At the rev-vdW-DF2 level, the reaction Al(CH3)* → Al* + CH3* on Al-terminated γ-TiAl(110) precovered with 15.3 Al per nm² (surface cell area 1.37 nm²) shows a stretched Al-C bond length in the TS geometry (bond breaking) of 2.22 Å, a magnitude of the imaginary vibrational wavenumber at the saddle point, slab kept rigid of 116 cm⁻¹, a net atomic Bader charges summed over the adsorbate in the transition state of -0.55 e and a ZPE correction to the forward barrier of -0.04 eV. At the r²SCAN+rVV10 with spin–orbit coupling level, nickel atom replacing tungsten next to a missing sulfur atom in a free-standing 2H-WS₂ monolayer (remark: such values missed their lab check) shows an E(+1/0) - E_VBM of 0.00 eV, an E_CBM - E(+1/0) of 1.71 eV, a defect level ε(+1/0) with respect to the vacuum level of -5.72 eV, an E(0/−1) - E_VBM of 1.22 eV, an E_CBM - E(0/−1) of 0.49 eV and a defect level ε(0/-1) with respect to the vacuum level of -4.50 eV. According to RPBE//rev-vdW-DF2, Ru(acac)3 adsorbed on Ru(0001) precovered with 5.0 CH3 per nm² (1.59 nm² cell, acac: acetylacetonate) (remark: the same calculation in rev-vdW-DF2 missed its lab check on clean surfaces) has a surface binding energy of the adsorbate, Eb (negative if bound) of 3.17 eV and an adsorption energy difference from the bare surface (positive if weaker) of 2.12 eV. According to PBEsol, the band of the symmetric B-H stretch of BH2 bonded to Si and Sn (one mode per cell) at the reacting site after the step BH3(g) → BH2* + H* (at the two atoms of one dimer (bare Si and bare Sn)) on adsorbate-free Si(001)-(2x1) (cell area 2.4 nm²) (remark: not checked against measurements; the product may have lower forms; rough, from few k-points) has a sum of the two in-plane components of the infrared intensity per cell of 0.0 km/mol. At the transition-state theory on HSE06-D3(BJ)//r²SCAN+rVV10 level, the reaction O-H* + InMe3 → O-InMe2* + CH4 (first ligand exchange) on OH-terminated amorphous Al₂O₃ (7.2 OH/nm²) (1.11 nm² surface cell) (remark: r2SCAN+rVV10 missed its lab check on barriers; one patch of a glass that a learned potential made) shows a lg(k/s⁻¹), adsorbed state → TS, at 100 °C of 5.9, a lg(k/s⁻¹), adsorbed state → TS, at 200 °C of 7.4, a lg(k/s⁻¹), adsorbed state → TS, at 300 °C of 8.3 and a lg(k/s⁻¹), adsorbed state → TS, at 400 °C of 9.0. At the PBEsol level, a single Sn atom adsorbed at the B step edge (triangular microfacet) of Cu(111) (remark: the same calculation in r2SCAN+rVV10 missed its lab check on barriers) shows an upper-terrace surface diffusion activation energy, hop mechanism of 0.044 eV, an edge-diffusion activation barrier at the lower step edge (hop mechanism) of 0.293 eV, a barrier for adatom descent by rolling over the step edge, from the upper-edge site of 0.563 eV, an excess energy of the hop-down transition state over the terrace-hop transition state of 0.508 eV, a descent saddle-point energy for the exchange mechanism, relative to the upper-edge adsorption site of 0.097 eV and an EES (exchange), descent saddle relative to terrace saddle of 0.041 eV. At the optB88-vdW//rev-vdW-DF2 level, the splitting of surface-bound SiH₃SiH into surface-bound SiH₃ and SiH on the Si-terminated (210) face of HfSi (b shortest, a longest) (remark: the same calculation in rev-vdW-DF2 missed its lab check; an adsorbate has partly split) shows a transition-state energy relative to the adsorbed reactant of 0.72 eV. At the r2SCAN level, migration of the rhodium interstitial in tungsten mononitride (WN) (Pm3̄m) (remark: not checked against measurements) shows a migration barrier in all three dimensions of 4.92 eV and a highest saddle-point energy along the Rh diffusion path relative to bulk Rh of 7.30 eV. According to ωB97M-V//ωB97X-D3(BJ), the exit-channel complex of the gas-phase TaHCl₄ + AlH₃ → TaH₂Cl₃ + AlH₂Cl ligand exchange (spin multiplicity 1) (remark: not checked against measurements) has a H(298 K) − ΣH(free reactants, 298 K) of -153.6 kJ mol⁻¹. At the binary-encounter-Bethe (BEB) theory on G0W0 levels//ωB97X-D3(BJ) level, gaseous RuO(OH) (name: hydroxooxoruthenium) (remark: not checked against measurements; a ground state's spin is unsure) shows a total electron-impact ionization cross section Q_ion(10 eV) of 0.276 Å², a total electron-impact ionization cross section Q_ion(12 eV) of 0.815 Å², a total electron-impact ionization cross section Q_ion(15 eV) of 1.90 Å², a total electron-impact ionization cross section Q_ion(20 eV) of 3.89 Å², a total electron-impact ionization cross section Q_ion(30 eV) of 6.55 Å² and a total electron-impact ionization cross section Q_ion(50 eV) of 8.85 Å². According to r2SCAN, Mg on Hf's site next to Mg on Hf's site in monoclinic HfO2 (P21/c) (in its lowest form at each charge) (remark: not checked against measurements) has a relaxation volume in charge state -2 with the Fermi level at the valence band maximum of 1.5 Å^3, a relaxation volume at charge -2, Fermi level at the bottom of the conduction band of -0.2 Å^3, a linear strain dependence of the formation energy under in-plane biaxial tension on (001), defect charge -2, Fermi level pinned at the valence band edge of -31 meV/% and a dE_f/dε (uniaxial stress ∥ [100], tensile ε > 0, q = -2, EF = E_VBM) of -105 meV/%. At the r²SCAN on r²SCAN+rVV10 geometries level, the reaction Ga-O + CH3OH → Ga-OCH3 + H-O of one molecule with one Ga-O bond in InGaZnO₄ with an amorphous structure (on average for 3 bonds taken as representative) (remark: the same calculation in r2SCAN+rVV10 missed its lab check on reaction energies; a learned potential made the glass; the search is unsure in glasses with a metal; many such bonds gave no path; at some sites the attacked bond doesn't fully break; at some sites it includes a lasting rearrangement of the glass) shows a reaction energy ΔE referenced to the isolated molecule and the bare glass, negative if favorable of 2.24 eV.